crystal & functional & computed smallest direct gap [eV] \\
\hline
thortveitite-type scandium pyrosilicate & PBEsol0 & 7.360 \\